Computed values

At the r2SCAN+SOC level, Y₄BSeS₂ [Cmmm] shows an average volume per atom of 22 Å³ per atom. At the r2SCAN+SOC level, a neutral Zn monovacancy (site 4 of 5) in Cd₂HgZn₅S₈ [P1] (relative to the pure elements, supercell of 32 atoms) shows an E_f of 4.5 eV. At the DFT-HSE06 level, substitutional Se on the Br site in a sheet of CdMn₂Br₆ (1 out of 24) (remark: doubtful: it includes the strain energy of another functional's geometry) shows a substitution energy of 2.2 eV. At the PET-MAD-S 1.6 (machine-learned potential) level, the (10-10) facet of CdCN₂ [R-3m] (5.1 Å thick film) shows a surface energy γ of 1.1 J/m². According to DFT-r2SCAN, substitutional Pb on the Ga site (site 1 of 3) in In₃Ga₃Al₂Sb₈ [Cm] (1 out of 9) has a calculated highest occupied to lowest unoccupied eigenvalue gap of 0.000 eV. According to DFT (LDA), the (11-20) facet of Sc₂SnN [P6₃/mmc] (4.9 Å thick film) has an electronic density of states near the Fermi level (within about 0.2 eV) of 1.041 states/eV per atom. According to DFT-r2SCAN, the (10-10) facet of Sc₃Rh₂In₃ [P-62m] (19.2 Å thick film) has a mean distance to the closest neighbouring atom of 2.759 Å, a film thickness (nucleus to nucleus) of 17.87 Å and a minimum distance between any two atoms of 2.546 Å. According to PET-OMat-S (machine-learned potential), ScIn3GaN5 [R3m] has a c44 of 45.26 GPa, a Poisson's ratio from the Hill-averaged bulk and shear moduli of 0.307, an isotropic aggregate VP of 5.890 km/s, a vt (polycrystal) of 3.106 km/s and an elastic Debye temperature θD of 419.7 K. According to HISS, the (001) facet of SrCuMnTe₃ [P2₁/m] (9.0 Å thick film) has a magnetic moment of 0.7 Bohr magnetons per atom. According to DFT-HSE06, Ni5SbGe2S8 [P1] (close pair) has an electronic density of states near the Fermi level (within about 0.4 eV) of 0.427 states/eV per atom. At the DFT-HSE06 level, substitutional K on the Ba site in BaPbSn₂O₆ [Pmm2] (1 out of 4) shows a calculated widest band gap in the vicinity of the Fermi level of 2.491 eV, a calculated highest occupied to lowest unoccupied eigenvalue gap of 0.000 eV and a maximum site-projected spin moment of 0.057 μB. At the DFT-PBEsol level, Ni₅Pd₃Au₆Al₂ [C2] (remark: doubtful: the average over energy may be far from the value at the Fermi level itself, and can even change the other way) shows an electronic density of states near the Fermi level (within about 0.4 eV) of 0.728 states/eV per atom. According to SCAN0, Be₂Cu₄SnGeS₈ [C2] has a calculated Eg of 2.9 eV. According to DFT-r2SCAN, the (001) surface of Ag2Al [C2/c] (9.2 Å film) has an electronic density of states near the Fermi level (within about 0.2 eV) of 0.343 states/eV per atom. At the DFT-PBEsol level, the (100) facet of Cu₂MnSiS₄ [I-42m] (5.3 Å thick film) shows a magnetic moment of 0.6 Bohr magnetons per atom. According to DFT-r2SCAN, SrAu4ZnIn [I-4m2] has an electronic density of states near the Fermi level (within about 0.2 eV) of 0.358 states/eV per atom.